Computed values

- Fe3AlGe, (10-11)-oriented film, film thickness ~8 Å, plane indexed on the ordered lattice, In replacing the outermost Al atoms: DFT-PBEsol vacuum work function 4.62 eV
- MgPd3Cu2(10-10) (P-3m1, trigonal), 11.1 Å thick film: r²SCAN+SOC (remark: doubtful: the k-mesh, or the interpolation on it, may be too coarse) vacuum work function 4.52 eV
- Sr2Pd(101) (I4/mcm, tetragonal), 5.1 Å thick film: DFT-r2SCAN vacuum work function 2.48 eV
- FeCo4Ni7 (P-1), (001) surface, 12.0 Å film: DFT-PBEsol vacuum work function 5.17 eV
- La3In2 (Immm), (010) surface, 3.7 Å film: mBEEF vacuum work function 3.89 eV
- Mg5Pd(110) (P4/mmm, tetragonal), 9.1 Å thick film: SG4 vacuum work function 3.74 eV
- NbRhPtCu(100) (I-4m2, tetragonal), 5.9 Å thick film: vdW-DF3-opt1 vacuum work function 4.89 eV
- BaPtNiAl5(100) (Imm2, orthorhombic), 8.2 Å thick film: WC vacuum work function 3.47 eV
- Pd2Al (I4/mmm), (001) surface, 14.8 Å film: r²SCAN+rVV10 vacuum work function 4.80 eV
- Au3Ag2In2(100) (C2/m, monoclinic), 11.8 Å thick film: DFT-PBEsol vacuum work function 4.38 eV
- CaCoSi(100) (P4/nmm, tetragonal), 9.7 Å thick film: r²SCAN+rVV10 vacuum work function 3.38 eV
- VRh2Pt(100) (Ama2, orthorhombic), 8.6 Å thick film: DFT-r2SCAN vacuum work function 5.24 eV
- Ta2Pt4Ni3, (001) film, about 8 Å thick (on the ordered crystal's own axes), with Cu for the outermost Ni: v2-sregTM vacuum work function 4.97 eV
- CuGa2Te4, (101) film, about 10 Å thick (on the ordered crystal's own axes), with S for the outermost Te: AM05 vacuum work function 5.37 eV
- TaNbSi (Fmmm), (110) surface, 6.6 Å film: DFT-PBEsol vacuum work function 4.13 eV
- V2Mo3Cr4(10-10) (P-3m1, trigonal), 3.6 Å thick film: DFT-r2SCAN vacuum work function 4.02 eV